[DFT (r2SCAN)] Ni5Pt2(001) slab (space group #12), terminated by a half layer of Ni over Pt: WF = 4.82 eV